* m-HfO₂ (P21/c) with 75 cat.% Zr filling consecutive cation layers one by one along the polar phase's a axis, unstrained Zr₂₄Hf₈O₆₄ supercell: HSE06 on r2SCAN+rVV10 geometries (remark: not checked against measurements) HOMO offset relative to the polar orthorhombic Pca2_1 phase, with levels aligned at the anions 0.01 eV, conduction band minimum relative to that of the polar Pca21 phase (aligned at the anions) -0.34 eV
* α-cristobalite SiO2(101) with 4.9 single silanols per nm², F atom (bonded to Nb; accepting an H bond from O; one of 4 alike) of intact adsorbed NbF5, coverage 0.61 per nm²: PBEsol ΔSCF on r2SCAN+rVV10 geometries (remark: not checked against measurements) F 1s core-level shift relative to F bonded to Nb in gas-phase NbF₅ (heavy-atom neighbor at 1.87 Å) -1.01 eV
* HfCl₄ adsorbed on AlN(0001) with 3/4 ML F (three F per four top Al atoms), intact molecule, surface coverage 1.00 nm^-2: HSE06-D3//r2SCAN+rVV10 (remark: not checked against measurements; the slab has an unscreened polarization field; a bond of the surface opens) E_ads (negative for stable adsorption) -3.60 eV
* clean Mo(110), tetrakis(dimethylamido)hafnium adsorbed on a full inhibitor layer of butanal (bound by butanal → C4H7O* + ½ H2; 5.9 per nm²), less one molecule per cell,, surface cell area 1.54 nm², p = 10 Pa: transition-state theory on optB88-vdW//r2SCAN+rVV10 (remark: not checked against measurements; with estimated vibrations) log₁₀ of the equilibrium fractional surface coverage of the undissociated molecule at 250 °C, reactions excluded -7.0